ordered PSe1.5S0.5 [Cm, #8] by rVV10 => volume 23.9 Å³ per atom
C22H32Se4 [P-1, #2] by r2SCAN+D3(BJ) => volume 9.3 Å³ per atom